r2SCAN+rVV10//rev-vdW-DF2 run on reaction Ru(tmm)(CO)3* → Ru(CH2C(CH)CH2)(CO)3* + H* on Ru(0001) precovered with 3.8 NH per nm², 1.59 nm² cell, tmm: trimethylenemethane (remark: the same calculation in rev-vdW-DF2 missed its lab check on clean surfaces' barriers; an adsorbed state may be short-lived) finished: barrier height from the adsorbed reactant to the transition state = 0.39 eV
r2SCAN+rVV10//rev-vdW-DF2 run on bond scission of adsorbed CH₂NH₂ that gives CH₂NH* and H* on rhodium (111) (remark: the same calculation in rev-vdW-DF2 missed its lab check; the slab's lower magnetic state isn't used) finished: barrier height from the adsorbed reactant to the transition state = 1.28 eV
RPBE//rev-vdW-DF2 run on N₂H₄* → NH₂NH* + H* on Ir(111) already carrying 7.8 × 10¹⁴ NH/cm², 1.03 nm² cell (remark: the layer rearranges into a higher form than its reference, and a lower one may exist; the reactant is unbound in this method, so this means little) finished: barrier height from the adsorbed reactant to the transition state = 0.93 eV
RPBE//rev-vdW-DF2 run on dissociation of adsorbed CH₃OH into adsorbed CH₂OH and H on F-precovered Mo(110) (7.1 F atoms per nm²), 1.12 nm² cell (remark: the barrier may be too high, as the path starts above the reactants' lowest state; the layer rearranges into a higher form than its reference, and a lower one may exist) finished: barrier height from the adsorbed reactant to the transition state = 1.13 eV, change in transition-state energy from the clean surface, with both energies relative to the gas = 0.38 eV
rev-vdW-DF2 run on the reaction SiH3Cl* → SiH2Cl* + H* on Si-terminated hexagonal MoSi2(10-11) (remark: this method missed its lab check; the saddle is mainly another motion than the bond's breaking; further bonds break past the saddle) finished: barrier height from the adsorbed reactant to the transition state = 0.25 eV, transition-state energy relative to the gas-phase reactant = -0.10 eV
optB88-vdW//rev-vdW-DF2 run on reaction Ni(dmap)* → Ni(CH3N(CH3)CHCH(CH3)O)* + H* on Ni/Si-terminated NiSi(111), dmap: 1-dimethylamino-2-propoxide (remark: the same calculation in rev-vdW-DF2 missed its lab check) finished: barrier height from the adsorbed reactant to the transition state = 1.66 eV
r2SCAN+rVV10//rev-vdW-DF2 run on dissociation of adsorbed NbI₂ into NbI* and I* on Si-terminated NbSi₂(10-12) (remark: the same calculation in rev-vdW-DF2 missed its lab check; the surface itself rearranges) finished: barrier height from the adsorbed reactant to the transition state = 0.34 eV
RPBE//rev-vdW-DF2 run on elementary step MoO(NH₂)Cl* → MoO(HCl)(NH)* on β-Mo₂N(001) with Mo/N termination finished: barrier height from the adsorbed reactant to the transition state = 2.72 eV
optB88-vdW//rev-vdW-DF2 run on elementary step CH₃CH₂CH₂CH* → CH₃CH₂CH₂C* + H* at the Co/Si-terminated (100) surface of CoSi (remark: the same calculation in rev-vdW-DF2 missed its lab check) finished: barrier height from the adsorbed reactant to the transition state = 0.69 eV
optB88-vdW//rev-vdW-DF2 run on splitting off of C from adsorbed CHCHCHC, leaving adsorbed CHCHCH, on Si-terminated tetragonal WSi₂(112) (remark: the same calculation in rev-vdW-DF2 missed its lab check; the surface itself rearranges; the barrier may be too low, as DFT didn't follow the whole path; a much lower path may exist) finished: barrier height from the adsorbed reactant to the transition state = 1.58 eV
RPBE//rev-vdW-DF2 run on elementary step Al(N(CH₃)₂)F₂* → N(CH₃)₂* + AlF₂* on Al₃Ti(110) with Al termination finished: barrier height from the adsorbed reactant to the transition state = 0.92 eV, transition-state energy relative to the gas-phase reactant = -0.60 eV
optB88-vdW//rev-vdW-DF2 run on reaction Ni(iPr-amd)* → Ni(CH3CH(CH3)NC(CH3)NC(CH3)CH3)* + H* on Ni-terminated δ-Ni2Si(100) (axes b < a < c), iPr-amd: N,N'-diisopropylacetamidinate (remark: the same calculation in rev-vdW-DF2 missed its lab check) finished: barrier height from the adsorbed reactant to the transition state = 0.74 eV
rev-vdW-DF2 run on bond scission of adsorbed CH₃CH₂CH₂CH that gives CH₃CH₂CH₂C* and H* on tungsten (110) (remark: this method missed its lab check) finished: barrier height from the adsorbed reactant to the transition state = 0.25 eV
rev-vdW-DF2 run on I loss from SiCl₂I* to give SiCl₂* and I* on the Si-terminated (210) facet of TiSi (axis convention b < c < a) (remark: this method missed its lab check) finished: barrier height from the adsorbed reactant to the transition state = 0.05 eV
r2SCAN+rVV10//rev-vdW-DF2 run on C₂H₅* dissociation into CH₃* and CH₂* on Pt(111) (remark: the same calculation in rev-vdW-DF2 missed its lab check) finished: barrier height from the adsorbed reactant to the transition state = 1.62 eV
r2SCAN+rVV10//rev-vdW-DF2 run on CH₃C(C)C(C)CH₃* → 2 CH₃CC* step on a slab of RuSi(110) (CsCl prototype) terminated by Ru/Si (remark: the same calculation in rev-vdW-DF2 missed its lab check) finished: barrier height from the adsorbed reactant to the transition state = 1.98 eV
RPBE//rev-vdW-DF2 run on C₂H₂(ads) → 2 CH(ads) on HfN(100) with Hf/N termination (remark: the program warned about an electronic state) finished: barrier height from the adsorbed reactant to the transition state = 2.96 eV, transition-state energy relative to the gas-phase reactant = 1.51 eV
RPBE//rev-vdW-DF2 run on transfer of one Cl atom from adsorbed cyclo[CH(SiCl)CHCHCHCH] to the surface, giving cyclo[CH(Si)CHCHCHCH]*, on the silicon-terminated (110) facet of Mo₃Si finished: barrier height from the adsorbed reactant to the transition state = 0.21 eV
optB88-vdW//rev-vdW-DF2 run on the reaction Ni(CH2CHCH2)(Cp)* → Ni(CH2CHCH2)* + (Cp)* on Al/Ni-terminated NiAl(110) precovered with 2.1 CH2CHCH2 per nm², 0.94 nm² cell (remark: the same calculation in rev-vdW-DF2 missed its lab check on clean surfaces' barriers; a lower path may have been missed; DFT didn't follow the whole path) finished: barrier height from the adsorbed reactant to the transition state = 1.08 eV, transition-state energy relative to the gas-phase reactant = 0.19 eV
optB88-vdW//rev-vdW-DF2 run on elementary step Ti(NH₃)F₄* → Ti(NH₂)F₄* + H* at the N/Ti-terminated (100) surface of TiN (remark: the same calculation in rev-vdW-DF2 missed its lab check) finished: barrier height from the adsorbed reactant to the transition state = 1.49 eV
optB88-vdW//rev-vdW-DF2 run on elementary step AlHI* + * → AlI* + H* on θ-CuAl₂(001) with Al termination (remark: the same calculation in rev-vdW-DF2 missed its lab check) finished: barrier height from the adsorbed reactant to the transition state = 0.48 eV
RPBE//rev-vdW-DF2 run on surface reaction CH₃(ads) → CH₂(ads) + H(ads) on ScSi(010) with mixed Sc/Si termination (c < a < b) (remark: the program warned about an electronic state) finished: barrier height from the adsorbed reactant to the transition state = 1.70 eV
r2SCAN+rVV10//rev-vdW-DF2 run on splitting of cyclo[CH(SiH₂)CHCHCHCH]* into cyclopentadienyl* and SiH₂* on C54-type TiSi₂(111) with Si termination (remark: the same calculation in rev-vdW-DF2 missed its lab check) finished: barrier height from the adsorbed reactant to the transition state = 0.47 eV
optB88-vdW//rev-vdW-DF2 run on elementary step Al(CH₃)ClF* → Al(CH₃)F* + Cl* at the Al/Rh-terminated (110) surface of RhAl (remark: the same calculation in rev-vdW-DF2 missed its lab check) finished: barrier height from the adsorbed reactant to the transition state = 0.19 eV, transition-state energy relative to the gas-phase reactant = -1.73 eV